Simulation summary

Q: What does r2SCAN+D3(BJ)-ATM give for Zr4AsS5 in C2/m?
A: The density of electronic states g(E) within roughly 0.4 eV on either side of the Fermi level is 0.416 states/eV per atom.

Q: What does GFN1-xTB (tight binding) give for ZrSe3 in P21/m?
A: The calculated electronic gap between occupied and empty levels is 0.056 eV.

Q: What does vdW-DF3-opt1 give for magnesium incorporated on the gallium sublattice (site 1 of 2) in GaB2P3 in P3m1 (on 1 of 8 sublattice sites) (remark: doubtful: it includes the strain energy of another functional's geometry)?
A: The ΔE_sub is -0.1 eV.

Q: What does HSEsol give for a 2D slab of PbFI in P4/nmm (thickness 1 layer)?
A: The calculated minimum direct band gap is 3.511 eV.

Task: estimate the DFT-LDA result for CdSiN2 in Pna2_1.
Answer: average volume per atom 12 Å³/atom

Q: What does HSE06 hybrid DFT give for the (110) surface of SrMoF6 in Fm-3m (9.2 Å film)?
A: The IP is 5.7 eV.

Q: What does r2SCAN meta-GGA give for manganese incorporated on the zinc sublattice in Cd2HgZnTe4 in P-42m (on 1 of 4 sublattice sites)?
A: The lattice parameter a is 6.460 Å, the c-axis length is 6.466 Å, the average distance from the dopant site to its 4 nearest neighbors is 2.741 Å and the ΔV_atom/V_atom is 0.630 %.

Task: estimate the PET-OMAD-S (machine-learned potential) result for a neutral W vacancy (next to 2 S and 4 Se) in TaW3SSe7 in Cm (24-atom cell, from the pure elements) (remark: doubtful: it includes the strain energy of another functional's geometry).
Answer: defect formation enthalpy ΔHf 5.1 eV

Task: estimate the HSE06 hybrid DFT result for selenium incorporated on the tellurium sublattice in Sr2PdTeO6 in C2/m (16.7% Se doping).
Answer: lattice parameter a 10.73 Å, unit-cell parameter b 5.357 Å, c-axis length 5.062 Å, average distance from the dopant site to its 6 nearest neighbors 1.817 Å and ΔV_atom/V_atom -1.192 %

Q: What does PET-MAD-S 1.6 (machine-learned potential) give for ScNbC2 in P63/mmc?
A: The C44 is 107.1 GPa, the ν_VRH is 0.270, the polycrystalline P-wave velocity is 7.987 km s⁻¹, the aggregate shear-wave velocity VS is 4.484 km s⁻¹ and the ΘD (elastic) is 651.6 K.

Q: What does r2SCAN meta-GGA give for a 2D slab of In6TeS2Se3?
A: The lattice parameter a is 4.040 Å, the unit-cell parameter b is 20.89 Å and the vertical distance between the top and bottom atoms is 5.656 Å.

Task: estimate the OFR2 result for AlZn5SeTe5 in Aem2 (pair arrangement: intermediate) (remark: doubtful: it includes the strain energy of another functional's geometry).
Answer: defect–defect interaction energy (negative if attractive) 0.041 eV

Task: estimate the r2SCAN meta-GGA result for MgMnIn4Se5S3 in P1.
Answer: net magnetization 0.4 μ_B/atom

Task: estimate the DFT-LDA result for a film with its surfaces parallel to the (001) planes of ScGe (ca. 10 Å thick, outermost scandium exchanged for yttrium).
Answer: work function 3.0 eV

Q: What does DFT (PBEsol) give for a substitutional niobium impurity in Al in Immm (on 1 of 48 sublattice sites)?
A: The density of electronic states g(E) within roughly 0.4 eV on either side of the Fermi level is 0.430 states/eV per atom.

Task: estimate the r2SCAN+SOC result for Hf substituting for Zr in Zr2ZnGa3 in R-3m (1 in 8).
Answer: ΔE_sub 0.4 eV